First-principles data

PBEsol ΔSCF on r2SCAN+rVV10 geometries gives a Cl atom (bonded to Cl) of intact adsorbed Cl2 on (001)-oriented monoclinic HfO2 after surface hydroxylation (7.6 × 10¹⁴ OH/cm² in bridging sites) (coverage 0.95 per nm²) (remark: its lab check passed, but had no case like this; less sure, as electrons probably drifted into a level that the hole pulls down) a BE(Cl 2p3/2) relative to E_vac of the surface prior to adsorption (single-line experimental calibration) of 204.54 eV.

RPBE//rev-vdW-DF2 gives the step MoOF4* + B* → MoOF3* + BF* on Mo(110) with a preadsorbed B coverage of 23.2 nm⁻² (1.12 nm² cell) (remark: the barrier may be too high, as the path starts above the reactants' lowest state; the barrier may be too low, as DFT didn't follow the whole path; DFT didn't follow the whole path) an activation energy Ea (reference: reactants adsorbed separately) of 0.69 eV.

HSE06 hybrid DFT predicts that the C_Si–Sc_Si complex in 4H-silicon carbide (in its lowest form at each charge) (remark: not checked against measurements) has a minimum principal component of the elastic dipole tensor, charge state -1, Fermi level at the valence band maximum (positive for expansion) of -3.6 eV, an intermediate principal value of the elastic dipole tensor (positive = expansive) for charge state -1, Fermi level at the VBM of -2.1 eV and a highest elastic dipole principal value for the defect with charge -1, Fermi level at the top of the valence band (expansion positive) of 3.8 eV.

LAK on r2SCAN geometries gives an O atom (bonded to 3 Ga; 2.39 Å from the defect) at interstitial H (charge +1; as a hydroxyl; nearest metals Ga at 2.3 Å, Ga at 2.6 Å, Ga at 2.7 Å, Ga at 2.7 Å and Ga at 2.9 Å) in amorphous form of Ga2O3 (remark: such values missed their lab check; a learned potential made the glass) a ¹⁷O C_Q of 4.37 MHz.

ωB97M-V/C-PCM//B3LYP-D4 predicts that the oxidation of the Si–H bond in SiF3-H by ClO⁻ in water (3 further explicit waters, etchant at 1 mol/L, multistep oxidation) (remark: this method missed its lab check; no saddle was found, so a constrained structure stands in for it) has a relative Gibbs energy of TS1 (Si-O formation, 25 °C, separated reactants taken as zero) of 32.3 kJ mol⁻¹.

r2SCAN+rVV10 gives the etch step (*Si)(*SiH)2Si• + HCl(g) → (*Si)(*SiH)2SiCl + H(g) (the dangling bond taking Cl from HCl) on H-Si(110) surface with each top Si atom singly terminated (1.25 nm² cell) a final-state length of the newly formed Si–Cl bond of 2.09 Å.

r2SCAN-D4//rev-vdW-DF2 predicts that solid Ta(C15H28N3)2(C3H9NSi)(NMe2) (C15H28N3 has SMILES CN(C)C(=NC1CCCCC1)[N-]C1CCCCC1, C3H9NSi has SMILES C[Si](C)(C)[N-2]) (molecular crystal, space group P21/c, 4 formula units per primitive cell) (remark: the same calculation in rev-vdW-DF2 missed its lab check on differences between like compounds) has a sublimation energy at 0 K without ZPE of 163.0 kJ mol⁻¹, a sublimation enthalpy at 298 K from the static energy with a −2RT correction of 158.0 kJ mol⁻¹ and a DFT-D4 dispersion term in the electronic sublimation energy of 123.2 kJ mol⁻¹.

PBEsol ΔSCF on r2SCAN+rVV10 geometries predicts that a C atom (in C2H5O; bonded to 3 H and C) of the adsorbed product of the step OH* + EtOH → OEt* + H2O on In2O3(111) (bixbyite, hydroxylated, bridging OH: 3.4 nm⁻²) (coverage 0.56 per nm²) (remark: not checked against measurements; the product may have lower forms) has a core-level C 1s binding-energy shift relative to C bonded to 3 H and C in gaseous EtOH of -1.59 eV.

TASK on r2SCAN+rVV10 geometries predicts that an orthorhombic (Pca2_1) HfO2(001) ferroelectric capacitor with W(110) electrodes at zero bias (8 cation planes thick, bcc W strained to fit the film, abrupt single-domain model, polarization counted from cubic fluorite, with 1/2 H added for each outermost cation at its top interface, polarized away from the top interface) (remark: not checked against measurements) has an electric field in the film perpendicular to the interfaces (positive in the polarisation direction) of 1.9 MV/cm.

r2SCAN meta-GGA gives the W_Al substitution at the CSL Σ7 (321)[-111] symmetric tilt boundary in NiAl (CsCl structure) (one solute atom per 0.92 nm²) (remark: not checked against measurements) an E_seg,min (from a substitutional site in bulk NiAl, negative if bound) of -0.44 eV.

ωB97X-D3(BJ) predicts that the gas-phase formation of HfHF3 and GeH3F from HfF4 and GeH4 via ligand exchange has a ΔS of reaction at 1 bar and 298 K of 25.2 J/(mol K) and a zero-point energy correction to the reaction enthalpy of -0.3 kJ mol⁻¹.

PBEsol on HSE06 geometries predicts that the Ca_Zr–Ta_Zr complex in m-zirconium oxide (charge -2, spin 1/2, about C1 symmetry, nucleus: Zr with 7 O at 2.07 to 2.27 Å, 3.46 Å from the atom with the most spin) (remark: not checked against measurements) has a CQ(⁹¹Zr) of -20.5 MHz.